| compound | space group | case | method | remark | result |
|---|---|---|---|---|---|
| the aqueous cleavage of the Si-Ge bond of SiH2(GeH3)-GeH3 (a cluster model of SiGe) by HF2⁻ | - | 1 further explicit water, etchant at 1 mol/L, associative path | ωB97M-V/SMD//B3LYP-D4 | this method missed its lab check; a lower path may exist; with so few waters the barrier may be far off; ωB97M-V's barriers for Ge and SiGe are far above those from measured etch rates | gas-phase electronic energy component of the Gibbs free energy of activation at 25 °C 11.2 kJ/mol; solvation part of ΔG_act (continuum model, T = 25 °C) 52.9 kJ/mol; contribution of the zero-point energy change to the free energy of activation at 25 °C -13.2 kJ/mol; ΔH_therm contribution to ΔG‡(25 °C) 1.8 kJ/mol; activation entropy term −TΔS‡ at 25 °C 44.0 kJ/mol |
| [Fe(C3H4N2)2(H2O)4]2+ (solvent: water) | - | octahedral, quintet, ligand bound by 2 ring N, protonated at ring N ×2; ligand, in any protonation state: imidazole | B3LYP-D4/C-PCM with no outer waters | - | O–H bond length for the most positively charged H 0.971 Å; ZPE 639.4 kJ/mol; CN(Fe) 6 |
| amorphous In-Zn-O with In:Zn = 1:3 | - | In atom (bonded to 6 O; 4.00 Å from the defect) at an O vacancy with one H 3.2 Å away (charge -1; as H on metal; the missing O was bonded to 4 Zn; the metals nearest to the vacant site are Zn at 1.5 Å, Zn at 1.6 Å, Zn at 2.0 Å, Zn at 2.7 Å and Zn at 3.2 Å) | r²SCAN | not checked against measurements; a learned potential made the glass; it may ionize in a larger cell; metals trap two of the electrons, and in HSE06 such forms are almost never as stable as charge +1; without the cell's charged background, about 0.2 eV higher per unit of positive charge; with the core hole its sign may differ | initial-state chemical shift of the In 1s binding energy from its mean in the defect-free film 0.11 eV; In 1s binding energy shift in the initial-state approximation, relative to the same atom without the defect 0.02 eV |
| Ru(0001) with 1 ML of H in fcc sites | - | Cl atom (bonded to In; one of 3 alike) of intact adsorbed InCl3, θ = 0.99 nm⁻² | r2SCAN ΔSCF on r2SCAN+rVV10 geometries | not checked against measurements | Cl 2p3/2 BE shift (after adding the work function of the surface without adsorbates, reference: Cl attached to In in InCl3 vapor) -3.53 eV; Cl 2p3/2 BE shift, initial-state part (adsorbate-free surface WF added, reference: Cl bonded to In in gas-phase InCl3) -1.53 eV; Cl 2p3/2 BE shift due to final-state effects, referenced to Cl bound to In in InCl3 vapor (WF of the adsorbate-free surface added to the BE) -2.00 eV |
| sinoite (disilicon dinitride oxide) | - | pair made of a substitutional Al impurity at the Si site and antisite O on the N sublattice, charge +1, spin 1/2, about C1 symmetry, nucleus: O with 2 Si at 1.60 to 1.64 Å, 2.65 Å from the atom with the most spin | DD-PBE0 on HSE06 geometries | - | ¹⁷O A_iso -12.2 MHz; uniaxial hyperfine constant b of the oxygen-17 nucleus (A∥ = a + 2b) -4.75 MHz; ¹⁷O C_Q -5.22 MHz; N↑ − N↓ in the atom's Voronoi cell 0.024 electrons |
| amorphous In-Ga-O with In:Ga = 1:5 | - | O atom (neighbours Ga at 1.86 Å (which has 4 O), Ga at 1.92 Å (3 O), Ga at 1.98 Å (5 O); 2.4 Å from the defect) at an O vacancy (charge 0; the missing O was bonded to 1 In and 2 Ga; nearest metals In at 1.4 Å, Ga at 1.5 Å, Ga at 2.5 Å, In at 3.4 Å and Ga at 3.6 Å) | r2SCAN with half a core hole | such values missed their lab check; a learned potential made the glass | ΔE_onset (O K-edge XAS, relative to the same atom without the defect) -0.22 eV; centre-of-gravity shift of the O K-edge absorption spectrum with respect to the same atom in the defect-free cell -0.22 eV |
| single Bi adatom on the adsorbate-free W-terminated WC(0001) face | - | - | r2SCAN+rVV10 | - | d_min(adatom–W) at the lowest-energy adsorption site 2.76 Å; elevation above the unadsorbed surface's outermost atom at the energetically lowest site 2.31 Å; Bader charge q in the most favorable site -0.22 e; Hirshfeld spin moment (absolute value) of the adsorbed atom at its global-minimum adsorption site 0.00 μ_B |
| Na2Si2O5 in the amorphous state | - | one N2 molecule, lowest-energy interstitial site of one cell, centre 1.07 Å from the nearest pristine host atom, shortest contact with the host N···Na 2.51 Å | rev-vdW-DF2 on r2SCAN+rVV10 geometries | not checked against measurements; a learned potential made the glass; bonds of the glass change | gas insertion energy E_ins (w.r.t. the free gas, negative for binding) 0.41 eV |
| Ag/Mo(211) (single adatom) | - | - | RPBE | the same calculation in r2SCAN+rVV10 missed its lab check on barriers | hopping barrier along the easiest diffusion direction 0.169 eV; second-lowest directional hopping barrier for surface diffusion 0.609 eV |
| one F atom on free-standing monolayer h-BN with a four-atom hole (one N and its three neighbours) | - | - | transition-state theory on r2SCAN+rVV10 | not checked against measurements; bonds of the sheet break open; a lower site may be missing; only between two bound sites, not for getting free; leaving the opening costs more; rough, by a factor of ten or more; no tunnelling | log10 of the rate constant in s⁻¹ for crossing the barrier through the sheet from the landing site at 25 °C 3.9; log10 of the attempt frequency in s⁻¹ for penetrating the sheet from the landing site, 25 °C 12.5; log10 of the rate constant in s⁻¹ for crossing the barrier through the sheet from the landing site at 400 °C 8.7; log10 of the attempt frequency in s⁻¹ for penetrating the sheet from the landing site, 400 °C 12.6 |
| initially bare GaN(10-10), after replacing 2 N by 3 O at 2.0 places per nm² | - | reaction 2 N(surface) + 3/2 O2(g) → 3 O(surface) + N2(g), 0.99 nm^2 surface supercell | r2SCAN+rVV10 | not checked against measurements | mean reaction energy between zero coverage and this coverage -8.73 eV |
| (0001)-oriented wurtzite Al0.67Sc0.33N between shorted (110)-oriented molybdenum electrodes | - | 8 cation planes thick, ordered alloy with zigzag chains of the rarer cation, bcc Mo strained to fit the film, abrupt single-domain model, with 1/3 N removed for each outermost cation at its top interface, polarized away from the top interface | PBEsol with a finer k-mesh on r2SCAN+rVV10 geometries | the same calculation in HSE06 missed its lab check | electron SBH at the interface on the tail side of the polarization vector 0.62 eV; φ_Bn at the interface where P points from the film into the electrode 1.20 eV; hole barrier Φ_h at the interface with negative bound polarization charge 2.23 eV; p-type Schottky barrier with polarisation pointing towards the interface 1.65 eV |
| bare AlN(10-10) | - | F atom (bonded to Al of the surface; one of 2 alike) of reacted XeF2 (split into Xe (on Al) and 2 × F (on Al)), coverage 1.08 per nm² | HSE06 ΔSCF on r2SCAN+rVV10 geometries | not checked against measurements; other products may be lower | F 1s XPS chemical shift referenced to the F atom bonded to Xe in the free XeF2 molecule -2.15 eV |
| an extra La atom in amorphous ZrSiO4 | - | charge +2, mean over cells' lowest sites | r²SCAN | this method missed its lab check; a learned potential made the glass; charge or spin leaves the guest in some cells | NN distance around La 2.41 Å |
| ordered Ga0.875Al0.125As | F-43m, No. 216 | substitutional Ir impurity at the Ga site, ordered alloy, Wyckoff position 4a, coordinated by 4 As at an average distance of 2.46 Å, chemical potentials referenced to the elemental phases | r2SCAN with HSE06 band edges | not checked against measurements | formation energy (E_F = E_g/2) 2.44 eV; most stable charge state with the Fermi level at midgap 0.00 e |
| gaseous AlMe(NHtBu) | - | name: (tert-butylamido)(methyl)aluminium | binary-encounter-Bethe (BEB) theory on G0W0 levels//ωB97X-D3(BJ) | this method missed its lab check | peak total electron-impact ionisation cross-section 21.3 Å² |
| amorphous In-Ga oxide (In:Ga = 2:1) | - | Ga atom (neighbours O at 1.83, 1.84 and 1.86 Å; H at 1.61 Å; nearest metal Ga at 3.06 Å; 1.61 Å from the defect) at an O vacancy holding two H (charge +2; as one H on metal and a hydroxyl; the missing O was bonded to 2 In and 2 Ga; nearest metals Ga at 1.8 Å, Ga at 1.9 Å, In at 2.7 Å, In at 3.2 Å and Ga at 3.5 Å) | HSE06 on r2SCAN geometries | such values missed their lab check; a learned potential made the glass; includes a lasting rearrangement of the glass | ⁷¹Ga C_Q 13.7 MHz; quadrupole asymmetry parameter η 0.49 |
| ZnInGaO4 (indium gallium zinc oxide) | R3m, No. 160 | substitutional Ta impurity at the In site, modeled as ordered, q = +2 defects at 1E20/cm³, 300 K, single-mode relaxation-time approximation, no phonon scattering by electrons or holes | HSE06 (partly with r2SCAN force constants) + T-matrix and Boltzmann transport | the same calculation in r2SCAN missed its lab check on dopants that give free carriers; the defect's scattering is probably a little low; the real, disordered material conducts heat much less well | phonon mean free path ℓ at which the normalised accumulated κ is 50% 200 nm |
| thermal ALD of HfSi on Si-terminated HfSi(210) (axes b < c < a) from HfCp2Cl2, then SiH3Cl | - | doses: 10 Pa for 2 s then 100 Pa for 10 s, with 5 s purges | a mean-field microkinetic model on rev-vdW-DF2 (worse than guessing on published processes) | this model missed its lab check; the model has no sink for the precursor's carbon, so any that stays limits growth; no growth of HfSi, with solid SiC favoured; that may be false, as this functional puts deposition too far uphill | net Hf growth per cycle at 100 °C 0.00 atoms/nm²; net Si growth per cycle at 100 °C 0.00 atoms/nm²; net Hf growth per cycle at 200 °C 0.00 atoms/nm²; net Si growth per cycle at 200 °C 0.00 atoms/nm²; net Hf growth per cycle at 300 °C 0.00 atoms/nm²; net Si growth per cycle at 300 °C 0.00 atoms/nm² |
| gaseous InCl2(NC4H8) | - | name: dichloro(pyrrolidino)indium | G0W0@ωB97X-D3(BJ)//ωB97X-D3(BJ) | not checked against measurements | ionisation energy of occupied level 14, counted from the highest, degenerate levels grouped 16.3 eV; ionisation energy of occupied level 15, counted from the highest, degenerate levels grouped 17.1 eV; ionisation energy of occupied level 16, counted from the highest, degenerate levels grouped 19.4 eV; ionisation energy of occupied level 17, counted from the highest, degenerate levels grouped 19.5 eV; ionisation energy of occupied level 18, counted from the highest, degenerate levels grouped 23.4 eV; ionisation energy of occupied level 19, counted from the highest, degenerate levels grouped 23.8 eV |
| Ni2Al3 | P-3m1, No. 164 | Sc in solid solution, Δμ_i ≤ 0 and vacancy E_f ≥ 0 as the only bounds on the rich limits, no limits from other compounds | RPBE on r2SCAN geometries | the same calculation in r2SCAN missed its lab check; may not be converged with the cell's size; this route is in doubt | equilibrium activation energy for diffusion by the Ni vacancy mechanism, relative to its most stable site (Ni-rich limit) 6.17 eV; equilibrium activation energy Q for diffusion via Ni vacancies in the Al-rich limit, measured from its lowest-energy site 2.21 eV |
| a single Pd adatom on Ge(100)-(2×1), with one H on each dimer atom | - | - | HSE06//r2SCAN+rVV10 | the same calculation in r2SCAN+rVV10 missed its lab check on barriers; the adatom is metastable, as it's lower once it enters or rearranges the surface; it may sink or react before it hops | hopping barrier along the easiest diffusion direction 0.575 eV; second-lowest directional hopping barrier for surface diffusion 0.691 eV |
| HfO2/SiO2/strained-Si0.75Ge0.25(001) stack (Si in-plane lattice parameter) | - | Si atom (bonded to 1 H at 1.48 Å, 2 Si at 2.34 to 2.36 Å and 1 Ge at 2.39 Å; bonded to the added H; 1.5 Å into the Si0.75Ge0.25 from the Si0.75Ge0.25/SiO2 interface at the channel's upper face) at a Si vacancy with added 3 H (charge 0; spin moment 1 μB; 2.9 Å into the Si0.75Ge0.25 from the Si0.75Ge0.25/SiO2 interface at the channel's upper face) in a stack | PBEsol ΔSCF on HSE06 geometries | atoms' shifts narrowly missed their lab check; one small model of the interface; the alloy is an ordered stand-in; the mean of any spin-split line; the frozen core made Si's shifts 12% too large in test molecules | Si 2p core-level shift relative to the mean binding energy inside defect-free Si0.75Ge0.25 -0.18 eV |
| ZnO (zinc oxide) | - | interstitial Pd, lowest-energy state along the hop path | r²SCAN | a rival form or path lies close; the supercell may bias an open shell's anisotropy; not checked against measurements | min eig(P_ij), elastic dipole tensor, q = +1, E_F − E_VBM = 0 (positive for expansion) 16.4 eV; elastic dipole P_mid (intermediate eigenvalue, positive for outward expansion of the crystal), charge +1, E_F = VBM 17.0 eV; maximum eigenvalue of the elastic dipole tensor P_ij for q = +1 and E_F = E_VBM (positive = expansive) 20.3 eV |